DFT results

monoclinic CaGeB₂O₆ in C2/c; r2SCAN; volume 10.2 Å³/atom
tetragonal AuNi₉Ta₂ in P4/mmm; r2SCAN; volume 12.1 Å³/atom
monoclinic U₂YK₃Te₆ in C2/m; r2SCAN+rVV10; volume 36.4 Å³/atom
monoclinic BaCsSbSe₄ in P2₁/m; r2SCAN+rVV10; volume 36.1 Å³/atom